Computed values

Within ωB97M-V/SMD//B3LYP-D4, the aqueous cleavage of the Hf-O bond of Hf(OH)3-OTi(OH)3 (a cluster model of doped or mixed HfO2) by F⁻ (3 added explicit waters, c(etchant) = 1 mol/L, via initial addition of the new group to the metal) (remark: this method missed its lab check; the change with temperature is unreliable; the metal has fewer neighbors than in many solids, so may react far more easily than its film; the metal may hold too few waters; ωB97M-V's barriers on metals are below measured ones; forms with a further bridge, which can be much lower, were left out) is found to have a maximum Gibbs energy rise from the reactants or any minimum to a later transition state at 80 °C of 64.2 kJ mol⁻¹ and a base-10 logarithm of the per-bond Eyring rate in s⁻¹ at 80 °C and an etchant concentration of 1 mol L⁻¹ of 3.4.
AlN constrained to the flat-layered hexagonal structure and containing 6.25% Be on a cation basis plus compensating V_N on 2.08% of the N sublattice (cell and ions relaxed to zero stress, single Al<sub>45</sub>Be<sub>3</sub>N<sub>47</sub> SQS cell) was studied in GGA-PBEsol (remark: not checked against measurements), where its a-axis lattice parameter equals 3.288 angstrom and its c equals 4.144 angstrom.
Within transition-state theory with Eckart tunneling on PBE0-D3(BJ)//ωB97X-D3(BJ), the gas-phase protolysis Rh(C2H4)2(acac) + HCOOH → Rh(C2H4)2(HCOO) + Hacac (Hacac: acetylacetone (enol), acac: acetylacetonate) (remark: the same calculation in ωB97M-V missed its lab check on rates) is found to have a log10 k at 100 °C (high-pressure limit, k in cm³ molecule⁻¹ s⁻¹) of -14.3, a log10 k at 200 °C (high-pressure limit, k in cm³ molecule⁻¹ s⁻¹) of -14.1, a log10 k at 300 °C (high-pressure limit, k in cm³ molecule⁻¹ s⁻¹) of -14.1 and a log10 k at 400 °C (high-pressure limit, k in cm³ molecule⁻¹ s⁻¹) of -14.1.
Within scalar-relativistic MP2, a pair of neutral Sn and Pt atoms in vacuum (zero of energy at infinitely separated atoms, lowest electronic state obtained) (remark: not checked against measurements; lacks spin-orbit coupling, which matters here) is found to have a pair potential V(r) at r = 1.8 Å of 2.764 eV, a pair potential V(r) at r = 2 Å of -2.989 eV and a pair potential V(r) at r = 2.2 Å of -4.806 eV.